Task: estimate the DFT-PBEsol result for a (111) thin film of Mo (molybdenum) (thickness ≈ 8 Å).
Answer: electronic density of states near the Fermi level (within about 0.2 eV) 0.738 states/eV per atom

Q: What does rVV10 give for a (010) slab of orthorhombic Ga3PAs2 (Imm2, No. 44) (film thickness 17.8 Å)?
A: The E_vac − E_VBM is 5.05 eV.

Task: estimate the DFT-PBEsol result for a (001) slab of fcc iron (film thickness 3.5 Å) (remark: not the ground state).
Answer: electronic density of states near the Fermi level (within about 0.2 eV) 0.960 states/eV per atom, spin polarization near the Fermi level -49.18 % and largest atomic spin magnetic moment 2.777 μB

Task: estimate the optB86b-vdW result for Ca substituting for Na in NaHF2 (R-3m) (1 in 8) (remark: doubtful: it includes the strain energy of another functional's geometry).
Answer: substitution energy E_sub 0.47 eV

Q: What does DFT-PBEsol give for rhombohedral In2CS (R3m, No. 160)?
A: The bulk modulus B0 is 75 GPa.

Task: estimate the DFT (r2SCAN) result for N_{C} (next to 4 Hf and 2 V) in orthorhombic vanadium hafnium niobium carbide VHf2NbC4 (Pmmm, No. 47) (with 12.5% nitrogen).
Answer: unit-cell parameter a 3.162 Å, lattice parameter b 4.513 Å, unit-cell parameter c 6.315 Å, mean distance between the dopant and its 6 nearest neighbours 2.278 Å and relative variation of the volume per atom -0.479 %

Q: What does DFT-PBE give for a (010) slab of orthorhombic intermetallic CoFe (Cmmm, No. 65) (film thickness 4.0 Å) (remark: doubtful)?
A: The electronic density of states near the Fermi level (within about 0.2 eV) is 0.768 states/eV per atom.

Task: estimate the PBE+D3 result for a (11-20) slab of trigonal HgCdSeTe (P3m1, No. 156) (film thickness 11.4 Å).
Answer: E_vac − E_VBM 5.25 eV

Task: estimate the PET-MAD-S 1.6 (machine-learned potential) result for orthorhombic NbTa2CN2 (Amm2, No. 38).
Answer: minimum optical phonon frequency ω_min at the Γ point (imaginary modes negative) 174.2 cm^-1

Task: estimate the DFT-PBEsol result for the (010) surface of BaSnS2 (P21/c) (6.0 Å film).
Answer: specific surface energy 0.23 J m-2

Q: What does DFT-PBE give for In substituting for Si (site 5 of 5) in GeSi5N8 (Pm) (1 in 15)?
A: The unit-cell parameter a is 7.874 Å, the lattice parameter b is 2.998 Å, the unit-cell parameter c is 7.848 Å, the mean distance between the dopant and its 4 nearest neighbours is 2.040 Å and the relative variation of the volume per atom is 3.222 %.

Q: What does DFT-PBE give for Fe substituting for Ga (site 1 of 2) in Ga2AlAs3 (P3m1) (1 in 8) (remark: doubtful: the moment doesn't fit the electron count, so bands are partly filled on this k-mesh)?
A: The total magnetization of the cell is 3.286 μB and the largest atomic spin magnetic moment is 2.801 μB.